DFT results

MgZnCl4 (Pc)
functional: PBEsol
formation energy: -1.48 eV per atom

orthorhombic ordered Cd$_{0.5}$Hg$_{0.5}$Te(110) surface (Pmc2$_1$), 4.0 Å thick
functional: r2SCAN
electron affinity: 3.79 eV

rhombohedral Cl$_6$FeTi (R3), isolated sheet, thickness 1 layer
functional: r2SCAN+rVV10
remark: doubtful: the cells may be in different spin or electronic states, so their differences needn't come from the stated change
work function: 5.87 eV

orthorhombic ordered Hf$_{0.25}$Zr$_{0.25}$Ti$_{0.5}$O$_2$ (Pmm2), In replacing Ti (site 1 of 2), site fraction 1/4
functional: r2SCAN
net spin moment of the cell: 0.999 μB
largest spin moment on one atom: 0.618 μB

hexagonal Na3Sb (P63/mmc), neutral Sb vacancy, 24-atom cell
functional: PBE
remark: doubtful: the moment doesn't fit the electron count, so bands are partly filled on this k-mesh
net spin moment of the cell: 0.504 μB
largest spin moment on one atom: 0.006 μB

Al (aluminum)
functional: optB88-vdW
bulk modulus: 66 GPa
experiment: bulk modulus = 70 GPa (approximate)

tetragonal BiHfSb$_5$Sr (P4/mmm)
functional: LDA
density of states within about 0.4 eV of the Fermi level: 0.596 states/eV per atom

zinc blende gallium nitride, Si replacing Ga, site fraction 1/27
functional: r2SCAN+rVV10
computed widest gap near the Fermi level: 2.166 eV
computed gap between filled and empty levels: 0.000 eV
experiment: undoped GaN (zincblende, F-43m): band gap = 3.3 eV (low temperature)

hexagonal ordered Ta$_{0.5}$Nb$_{0.5}$C(11$\bar{2}$0) surface (P$\bar{6}$m2), 7.4 Å thick
functional: PBE
density of states within about 0.2 eV of the Fermi level: 0.536 states/eV per atom

orthorhombic S$_2$SeZn$_3$(100) surface (Imm2), 3.8 Å thick
functional: PBEsol
electron affinity: 2.75 eV

tetragonal TiSb$_2$ (titanium diantimonide) (I4/mcm), Zr replacing Ti, site fraction 1/8
functional: r2SCAN
substitution energy: -0.41 eV

tetragonal LiInO$_2$ (lithium indium oxide) (P4/nmm), neutral Li self-interstitial, 32-atom supercell, +1.5% in-plane biaxial strain, (001)-oriented in the ordered crystal's frame, pure-element reservoirs
functional: PET-OMat-S+D3(BJ) (machine-learned potential)
formation energy: -1.48 eV

monoclinic AgAuPt$_2$(010) surface (C2/m), 4.2 Å thick
functional: EAM (force field)
surface energy: 1.87 J/m²

orthorhombic ordered Mg$_{0.75}$Zn$_{0.25}$Te$_{0.5}$Se$_{0.5}$ (Cmmm)
functional: r2SCAN
remark: doubtful
lattice constant b: 11.58 Å

SiGeC4N8 (P-43m)
functional: PBE
computed band gap: 4.40 eV

tetragonal O$_8$SnTiZr$_2$ (I$\bar{4}$m2)
functional: PBE
computed band gap: 3.34 eV